First-principles data

1. K2Co2O5 [Cmce]: r2SCAN+U+rVV10 maximum atomic magnetic moment μ_max 2.79 μ_B, net magnetization 0.00 T, FM stabilisation energy against the most favourable competing order -517 meV per magnetic atom
2. CdZnP4 [Pc, No. 7]: HSEsol mean atomic volume 21.3 Å^3/atom
3. WMoI4 [Cmc21]: r2SCAN bulk elastic modulus 8 GPa
4. BaCd4S5 [P-4m2, No. 115]: r2SCAN+rVV10 elastic shear modulus 18 GPa, Young's modulus (Y) 49 GPa
5. SnGeSe4 [I-4]: r2SCAN+rVV10 ΔEf -0.34 eV per atom
6. MgFe2AlN4 [I-4, No. 82], double counting: fixed, bands: r2scan, kelvin: 600, wavelength: 5000: r2SCAN+DMFT at 600 K with no U on the anions and a fixed double counting, paramagnetic, from the conductivity under 0.5 eV effective plasma frequency ωp from the DMFT optical spectral weight below 0.5 eV 3.02 eV
7. LiMgH3 [Pnma], (100) surface: r2SCAN surface energy γ 0.61 J/m²
8. InTe3 [Cmcm, No. 63]: r2SCAN+rVV10 calculated energy gap 0.00 eV